A Ga atom (neighbours O at 1.81, 1.84, 1.88 and 1.90 Å; nearest metal Zn at 3.03 Å; 4.19 Å from the defect) at an O vacancy (charge +1; the missing O was bonded to 2 Ga and 1 Zn; nearest metals Ga at 1.6 Å, Ga at 1.8 Å, Zn at 2.5 Å, Ga at 3.0 Å and Zn at 3.3 Å) in amorphous Ga-Zn oxide (Ga:Zn = 1:1) was studied in HSE06 on r2SCAN geometries (remark: a learned potential made the glass; this form is never the stable one in HSE06), where its net s spin on the atom (in its PAW sphere) equals 0.004 electrons, its net p spin on the atom (in its PAW sphere) equals 0.006 electrons and its net d spin on the atom (in its PAW sphere) equals 0.002 electrons.
An O atom (neighbours Ga at 1.84 Å (which has 4 O), Ga at 1.87 Å (3 O), Zn at 2.00 Å (4 O); 2.95 Å from the defect) at an O vacancy (charge +1; the missing O was bonded to 2 Ga and 2 Zn; nearest metals Zn at 1.4 Å, Ga at 1.8 Å, Zn at 2.3 Å, Ga at 2.3 Å and Ga at 3.4 Å) in a-InGaZnO (In:Ga:Zn = 1:3:2) was studied in LAK on r2SCAN geometries (remark: a learned potential made the glass; this form is never the stable one in HSE06), where its net s spin on the atom (in its PAW sphere) equals 0.005 electrons and its net p spin on the atom (in its PAW sphere) equals 0.055 electrons.
Within HSE06 on r2SCAN geometries, an In atom (neighbours O at 2.05, 2.13, 2.16, 2.19 and 2.22 Å; nearest metal Zn at 3.05 Å; 3.3 Å from the defect) at interstitial H (charge 0; as H on metal; nearest metals Zn at 1.7 Å, In at 2.2 Å, Zn at 2.3 Å, Zn at 2.7 Å and In at 3.2 Å) in indium zinc oxide (amorphous, 1 In per 2 Zn) (remark: a learned potential made the glass; the structure isn't a minimum in HSE06; this form is never the stable one in HSE06) is found to have a net s spin on the atom (in its PAW sphere) of -0.001 electrons, a net p spin on the atom (in its PAW sphere) of -0.002 electrons and a net d spin on the atom (in its PAW sphere) of 0.000 electrons.
Within LAK on r2SCAN geometries, a Ga atom (neighbours O at 1.82, 1.84 and 1.88 Å; nearest metal In at 3.09 Å; 1.93 Å from the defect) with the most spin in its sphere at an O vacancy (charge +1; the missing O was bonded to 2 In and 2 Ga; nearest metals Ga at 1.9 Å, In at 2.1 Å, Ga at 2.5 Å, In at 2.6 Å and Ga at 3.4 Å) in amorphous InGaZnO4 of low density (5.53 g/cm³) (remark: a learned potential made the glass; this form is never the stable one in HSE06) is found to have a net s spin on the atom (in its PAW sphere) of 0.080 electrons, a net p spin on the atom (in its PAW sphere) of 0.094 electrons and a net d spin on the atom (in its PAW sphere) of 0.007 electrons.
Within LAK on r2SCAN geometries, a Zn atom (neighbours O at 1.89, 1.96 and 2.03 Å; nearest metal Zn at 2.86 Å; 1.92 Å from the defect) at an O vacancy (charge +1; the missing O was bonded to 1 Ga and 3 Zn; nearest metals Zn at 1.6 Å, Zn at 1.9 Å, Zn at 2.2 Å, Ga at 3.2 Å and Zn at 3.2 Å) in gallium zinc oxide (amorphous, 1 Ga per 2 Zn) (remark: a learned potential made the glass; this form is never the stable one in HSE06) is found to have a net s spin on the atom (in its PAW sphere) of 0.032 electrons, a net p spin on the atom (in its PAW sphere) of 0.040 electrons and a net d spin on the atom (in its PAW sphere) of 0.013 electrons.
Within HSE06 on r2SCAN geometries, an In atom (neighbours O at 2.16, 2.18, 2.19, 2.21, 2.29 and 2.36 Å; nearest metal In at 3.32 Å; 5.32 Å from the defect) at an O vacancy (charge +1; the missing O was bonded to 1 In and 2 Zn; nearest metals In at 2.0 Å, Zn at 2.1 Å, Zn at 2.2 Å, In at 3.3 Å and Ga at 3.5 Å) in a-InGaZnO (In:Ga:Zn = 3:1:2) (remark: a learned potential made the glass; this form is never the stable one in HSE06) is found to have a net s spin on the atom (in its PAW sphere) of 0.002 electrons, a net p spin on the atom (in its PAW sphere) of 0.000 electrons and a net d spin on the atom (in its PAW sphere) of 0.000 electrons.
Within DFT (r2SCAN), a Zn atom (neighbours O at 1.93, 1.98, 2.02 and 2.04 Å; nearest metal Ga at 2.82 Å; 3.84 Å from the defect) at an O vacancy (charge +1; the missing O was bonded to 1 In and 2 Ga; nearest metals Ga at 1.6 Å, Ga at 2.8 Å, In at 2.8 Å, In at 2.9 Å and Zn at 3.2 Å) in a-InGaZnO (In:Ga:Zn = 1:2:1) (remark: a learned potential made the glass; this form is never the stable one in HSE06) is found to have a net s spin on the atom (in its PAW sphere) of 0.003 electrons, a net p spin on the atom (in its PAW sphere) of 0.000 electrons and a net d spin on the atom (in its PAW sphere) of 0.002 electrons.
Within HSE06 on r2SCAN geometries, an In atom (neighbours O at 2.11, 2.15, 2.21, 2.21 and 2.22 Å; nearest metal Ga at 3.13 Å; 2.25 Å from the defect) at an O vacancy (charge +1; the missing O was bonded to 3 In and 1 Zn; nearest metals In at 2.0 Å, Zn at 2.1 Å, In at 2.3 Å, In at 2.3 Å and In at 3.7 Å) in a-InGaZnO (In:Ga:Zn = 2:1:1) (remark: a learned potential made the glass; it may ionize in a larger cell; this form is never the stable one in HSE06) is found to have a net s spin on the atom (in its PAW sphere) of 0.023 electrons, a net p spin on the atom (in its PAW sphere) of 0.016 electrons and a net d spin on the atom (in its PAW sphere) of 0.004 electrons.
An In atom (neighbours O at 2.06, 2.14, 2.16, 2.21 and 2.26 Å; nearest metal Zn at 3.03 Å; 2.11 Å from the defect) at an O vacancy (charge +1; the missing O was bonded to 1 In, 1 Ga and 2 Zn; nearest metals Zn at 1.8 Å, Zn at 2.1 Å, In at 2.1 Å, Ga at 2.4 Å and Zn at 3.5 Å) in amorphous In-Ga-Zn oxide (In:Ga:Zn = 1:1:2) was studied in HSE06 on r2SCAN geometries (remark: a learned potential made the glass; it may ionize in a larger cell; this form is never the stable one in HSE06), where its net s spin on the atom (in its PAW sphere) equals 0.009 electrons, its net p spin on the atom (in its PAW sphere) equals 0.006 electrons and its net d spin on the atom (in its PAW sphere) equals 0.002 electrons.
A Ga atom (neighbours O at 1.82, 1.86, 1.86 and 1.87 Å; nearest metal Ga at 3.11 Å; 4.95 Å from the defect) at an O vacancy holding one H (charge 0; as H on metal; the missing O was bonded to 3 Ga; nearest metals Ga at 1.1 Å, Ga at 1.8 Å, Ga at 3.0 Å, Ga at 3.5 Å and Ga at 3.7 Å) in amorphous Ga2O3 was studied in DFT (r2SCAN) (remark: a learned potential made the glass; this form is never the stable one in HSE06), where its net s spin on the atom (in its PAW sphere) equals 0.001 electrons, its net p spin on the atom (in its PAW sphere) equals 0.001 electrons and its net d spin on the atom (in its PAW sphere) equals 0.000 electrons.
A Ga atom (neighbours O at 1.81, 1.86, 1.87 and 1.89 Å; nearest metal In at 2.92 Å; 3.98 Å from the defect) at an O vacancy (charge +1; the missing O was bonded to 1 In and 2 Ga; nearest metals Ga at 1.9 Å, In at 2.2 Å, Ga at 2.4 Å, Ga at 3.4 Å and Ga at 3.7 Å) in indium gallium oxide (amorphous, 1 In per 5 Ga) was studied in LAK on r2SCAN geometries (remark: a learned potential made the glass; this form is never the stable one in HSE06), where its net s spin on the atom (in its PAW sphere) equals 0.003 electrons, its net p spin on the atom (in its PAW sphere) equals 0.002 electrons and its net d spin on the atom (in its PAW sphere) equals 0.001 electrons.
An O atom (neighbours Ga at 1.90 Å (which has 4 O), In at 2.14 Å (5 O), In at 2.19 Å (6 O); 3.43 Å from the defect) at an O vacancy (charge +1; the missing O was bonded to 1 In, 1 Ga and 2 Zn; nearest metals Ga at 1.9 Å, Zn at 2.2 Å, Zn at 2.2 Å, In at 2.4 Å and In at 3.5 Å) in amorphous In-Ga-Zn oxide (In:Ga:Zn = 3:2:1) was studied in HSE06 on r2SCAN geometries (remark: a learned potential made the glass; it may ionize in a larger cell; this form is never the stable one in HSE06), where its net s spin on the atom (in its PAW sphere) equals 0.009 electrons and its net p spin on the atom (in its PAW sphere) equals 0.072 electrons.